Q: What does DFT (PBEsol) give for Sr2Ag [I4/mcm]?
A: The c-axis resistivity–mean free path product is 19.87 10⁻¹⁶ Ω m².

Task: estimate the r2SCAN meta-GGA result for tetragonal ZrSc₂CdO [P4/mmm] (at the lattice parameters of MgSc₂ZrO).
Answer: c-axis resistivity–mean free path product 12.88 10⁻¹⁶ Ω m²

Q: What does DFT (PBEsol) give for tetragonal CdPtMg₂Sr [I4mm] (at the lattice parameters of SrMg₂PtIn)?
A: The c-axis resistivity–mean free path product is 14.26 10⁻¹⁶ Ω m².

Task: estimate the r2SCAN meta-GGA result for trigonal SnInAuPt₃ [P3m1].
Answer: c-axis resistivity–mean free path product 12.42 10⁻¹⁶ Ω m²